First-principles data

Q: What does r2SCAN+rVV10 give for a RhTe₇Se₃₂(20-1) slab [P1] (remark: perhaps lowered by a distortion)?
A: The surface energy is 0.23 J m⁻².

Task: estimate the r2SCAN result for a Zn₈Ge₄Si₄SbP₁₅(-121) slab [P1].
Answer: surface energy 0.92 J m⁻²